Calculated properties

Q: What does HSEsol give for the (010) surface plane of BaLa5Sb6 [C2/m] (6.9 Å thick layer) (remark: doubtful: it includes the strain energy of another functional's geometry)?
A: The surface energy is 1.13 J/m2.